{"compound": "Ac2O3", "space_group": "Ia-3", "system": "(111) surface", "method": "r²SCAN+rVV10", "IP [eV]": 4.41}
{"compound": "molybdite (MoO3)", "system": "(101) facet", "method": "r²SCAN+U", "IP [eV]": 9.13, "observed": "MoO3 (Pnma): ionisation energy 9.5 eV"}